diffusion of the interstitial O along the coincidence interface of Si-terminated NiSi2(111) with Ta-terminated WC-type TaN(0001) (matched at 7:12 surface cells, rotated by 10.9°, TaN strained by -1% and -1%) was studied in r²SCAN (remark: this method missed its lab check; an idealized interface), where its segregation energy relative to the same defect in bulk NiSi2 (negative = favourable) equals -1.94 eV.
diffusion of the pair of substitutional B and a vacancy on Si sites along the Σ11 (113)[1-10] symmetric tilt grain boundary in fluorite NiSi2 was studied in PBEsol (remark: not checked against measurements), where its segregation energy relative to the same defect in bulk NiSi2 (negative = favourable) equals -1.05 eV.